Calculated properties

compound; functional; remark; step-down hop rate per path at 25 °C [s⁻¹]; step-down hop rate per path at 100 °C [s⁻¹]; step-down hop rate per path at 250 °C [s⁻¹]; step-down hop rate per path at 400 °C [s⁻¹]
lone rhodium adatom at a B step on Rh(111) whose edge has copper in every second site; transition-state theory on RPBE with PBEsol's prefactor; "the same calculation in r2SCAN+rVV10 missed its lab check on barriers; the adatom is metastable, as it's lower once it enters or rearranges the surface; the added element's arrangement is assumed"; 0.0011; 1.2; 3800; 330000
lone iridium adatom at an A step on Ir(111) whose edge has cobalt in every second site; transition-state theory on PBEsol; "the same calculation in r2SCAN+rVV10 missed its lab check on barriers; the adatom is metastable, as it's lower once it enters or rearranges the surface; the added element's arrangement is assumed"; 0.32; 120; 100000; 4.4e+06